* F/Si(100) at a coverage of 5.1 nm⁻² (substrate initially bare with p(2×2) buckled dimers), recoil ejection of SiF from the surface, SiF with 3 Si-Si bonds to the surface given 8.243 eV of translational energy straight out along the normal, its Si starting 1.51 Å under the highest atom, single run in a 1.18 nm² cell at 0 K: r²SCAN molecular dynamics rise of the SiF (at 109.4 fs) 3.56 Å, rise of the SiF (at 135.55 fs) 4.00 Å